DFT results

r2SCAN+rVV10 with HSE06 band edges gives a vertical PtSTe/MoxW1−xS2 (x = 0.5) heterostructure of monolayers a conduction band lineup (PtSTe measured from Mo0.5W0.5S2) of 0.189 eV. r2SCAN+rVV10 with HSE06 band edges predicts that the AgLaOS(001)/MgO(100) interface, fit 2 has a valence band lineup (AgLaOS measured from MgO) of 2.10 eV and a conduction band lineup (AgLaOS measured from MgO) of -2.20 eV. r2SCAN+rVV10 gives Pt(110) on a La4O4Se3(100) substrate a shortest distance across the interface of 2.08 Å and an interface dipole barrier of 2.06 eV. r2SCAN meta-GGA predicts that a stack with a mixed oxide of cerium (50%) and titanium (50%) between amorphous SiO2 and amorphous HfO2 (remark: a learned potential made the glass) has a Vt shift of -0.348 V, an increase in stack thickness of 2.73 Å and an excess energy per cation over the crystalline oxide of 0.350 eV. r2SCAN with hybrid band edges gives a GaN channel with an a-ErLaO3 dielectric (remark: a learned potential made the glass; 4f levels left out) a valence band discontinuity (barrier for holes) of 0.449 eV. r2SCAN+rVV10 predicts that Sr(0001) on a KF(100) substrate has a shortest distance across the interface of 2.52 Å and an interface dipole barrier of 3.01 eV. r2SCAN+rVV10 predicts that Sn(100) on a CoB(210) substrate has an interfacial work of separation of 1.99 J m⁻², a shortest distance across the interface of 2.44 Å and a work function difference (Sn minus CoB) of -1.27 eV. a dielectric-dependent hybrid + spin-orbit coupling gives the K0.5Ag0.5Ta0.5Nb0.5O3–BaxPb1−xTiO3 (x = 0.5) heterointerface, pseudomorphic on SrTiO3(001) a valence band lineup (K0.5Ag0.5Ta0.5Nb0.5O3 measured from Ba0.5Pb0.5TiO3) of -0.672 eV, a theoretical Eg(K0.5Ag0.5Ta0.5Nb0.5O3) of 3.00 eV and a theoretical Eg(Ba0.5Pb0.5TiO3) of 2.46 eV. HSE06 + spin-orbit coupling gives GaSb/In0.625Ga0.375As0.875Sb0.125 on GaSb(001) a conduction band lineup (In0.625Ga0.375As0.875Sb0.125 measured from GaSb) of -0.850 eV, a valence band lineup (GaSb measured from In0.625Ga0.375As0.875Sb0.125) of 0.366 eV, a theoretical Eg(GaSb) of 0.589 eV and a theoretical Eg(In0.625Ga0.375As0.875Sb0.125) of 0.106 eV. r2SCAN+rVV10 gives La2O2S(01-11) on a GaP(110) substrate an interfacial work of separation of 0.631 J m⁻², a shortest distance across the interface of 1.89 Å and an interface dipole barrier of -0.842 eV. r2SCAN+rVV10 predicts that Li(110) on a MoP2(111) substrate has an interfacial work of separation of 2.13 J m⁻², a shortest distance across the interface of 2.38 Å and a work function difference (Li minus MoP2) of -1.58 eV. r2SCAN+rVV10 with HSE06 band edges predicts that ZrNCl on MoSi2N4 (remark: this method failed a lab check: barrier for holes) has a valence band lineup (MoSi2N4 measured from ZrNCl) of 1.46 eV. r2SCAN+rVV10 predicts that tetragonal MoO2(100) on a MnPt(101) substrate has an interfacial work of separation of 1.49 J m⁻², a shortest distance across the interface of 1.95 Å and a work function difference (MoO2 minus MnPt) of 1.24 eV. r2SCAN meta-GGA predicts that Ca4OSe3 [P21, monoclinic] (treated as non-magnetic) has a mean atomic volume of 28 Å^3/atom. HSE06 hybrid DFT gives Mg2ZnS3 [Cmc21, orthorhombic] a minimum vertical separation between the two lowest conduction bands near the CBM (HSE06, up to 5 eV) of 1.05 eV. r2SCAN meta-GGA predicts that MnAl2Si [P63/mmc, hexagonal] has a ρ of 4.17 g cm⁻³, an energy relative to the most stable decomposition products of 58 meV/atom, a cohesive energy (E_coh) of 3.96 eV per atom and a Fermi-level density of states of 0.30 per eV per atom. r2SCAN+rVV10 predicts that Ru(0001)/ThO2(111) has an interfacial separation of 1.85 Å. r2SCAN+rVV10 gives ZnSb(001) on a Bi2GeTe4(0001) substrate an interfacial work of separation of 0.205 J m⁻², a shortest distance across the interface of 2.93 Å and an interface dipole barrier of 0.186 eV. r2SCAN meta-GGA predicts that Ti2NbO6 [P42/mnm] has a shear modulus of 107 GPa and a modulus of elasticity of 277 GPa. r2SCAN+rVV10 gives As2Te3(100) on a LaSF(001) substrate an interfacial work of separation of 0.325 J m⁻², a shortest distance across the interface of 3.38 Å and an interface dipole barrier of -0.347 eV. a dielectric-dependent hybrid + spin-orbit coupling predicts that KNbO3/LaScO3 on KTaO3(001) has a valence band lineup (KNbO3 measured from LaScO3) of 0.0604 eV, a theoretical Eg(KNbO3) of 2.90 eV and a theoretical Eg(LaScO3) of 6.20 eV. r2SCAN+rVV10 predicts that Pnnm PtO2(100) on F-43m GaAs(110) has an interfacial work of separation of 2.06 J m⁻², a shortest distance across the interface of 1.84 Å and an interface dipole barrier of 1.70 eV. r2SCAN with HSE06 band edges gives the CdS(10-10)–Sr interface (remark: this method failed a lab check: a barrier's change between two contacts on one III–V crystal; this method failed a lab check: a barrier's change between two nitrides or other such compounds on Si or Ge) a Schottky barrier Φn of -0.0942 eV and a Schottky barrier Φp of 2.26 eV. r2SCAN+rVV10 predicts that Pd5B2(100) on a V2Se9(110) substrate has a shortest distance across the interface of 2.42 Å and an interface dipole barrier of -0.732 eV.